amorphous InGaO_x (In/Ga = 1/2), O atom (neighbours Ga at 1.86 Å (which has 4 O), In at 2.09 Å (5 O), In at 2.18 Å (4 O); 2.62 Å from the defect) at an O vacancy holding one H (charge -1; as H on metal; the missing O was bonded to 2 In and 1 Ga; nearest metals In at 1.6 Å, Ga at 1.8 Å, In at 2.5 Å, Ga at 3.1 Å and Ga at 3.3 Å) | r²SCAN (remark: not checked against measurements; a learned potential made the glass; metals trap two of the electrons, and in HSE06 such forms are almost never as stable as charge +1; without the cell's charged background, about 0.2 eV higher per unit of positive charge; with the core hole its sign may differ) | O 1s binding energy shift in the initial-state approximation, relative to the O mean in the pristine film -0.55 eV | ΔEB(O 1s, initial state) with respect to the same site in the defect-free cell -0.51 eV
amorphous Ga-Zn oxide (Ga:Zn = 1:2), O atom (bonded to 1 Ga and 3 Zn; 1.85 Å from the defect) at interstitial H (charge +1; as a hydroxyl; nearest metals Ga at 2.4 Å, Zn at 2.5 Å, Zn at 2.5 Å, Zn at 2.7 Å and Zn at 2.7 Å) | r²SCAN (remark: not checked against measurements; a learned potential made the glass; includes a lasting rearrangement of the glass; without the cell's charged background, about 0.2 eV higher per unit of positive charge; with the core hole its sign may differ) | O 1s binding energy shift in the initial-state approximation, relative to the O mean in the pristine film 0.57 eV | ΔEB(O 1s, initial state) with respect to the same site in the defect-free cell 0.17 eV
amorphous InGaO_x (In/Ga = 3/1), O atom (neighbours In at 2.12 Å (which has 5 O), In at 2.22 Å (6 O), In at 2.26 Å (6 O), In at 2.26 Å (6 O); 2.33 Å from the defect) at an O vacancy (charge +2; the missing O was bonded to 2 In and 1 Ga; nearest metals Ga at 2.3 Å, In at 2.5 Å, In at 2.5 Å, Ga at 2.6 Å and In at 2.9 Å) | r²SCAN (remark: not checked against measurements; a learned potential made the glass; without the cell's charged background, about 0.2 eV higher per unit of positive charge; with the core hole its sign may differ) | O 1s binding energy shift in the initial-state approximation, relative to the O mean in the pristine film 0.69 eV | ΔEB(O 1s, initial state) with respect to the same site in the defect-free cell 0.93 eV
amorphous phase of In-Ga-Zn-O with 4:2:3 cation stoichiometry, O atom (bonded to 2 In and 2 Zn; 3.08 Å from the defect) at an O vacancy with one H 3.5 Å away (charge -1; as H on metal; the missing O was bonded to 3 In and 1 Zn; the metals nearest to the vacant site are In at 1.9 Å, In at 2.2 Å, In at 2.2 Å, In at 2.4 Å and Zn at 2.9 Å) | r²SCAN (remark: not checked against measurements; a learned potential made the glass; it may ionize in a larger cell; metals trap two of the electrons, and in HSE06 such forms are almost never as stable as charge +1; without the cell's charged background, about 0.2 eV higher per unit of positive charge; with the core hole its sign may differ) | O 1s binding energy shift in the initial-state approximation, relative to the O mean in the pristine film 0.69 eV | ΔEB(O 1s, initial state) with respect to the same site in the defect-free cell 0.33 eV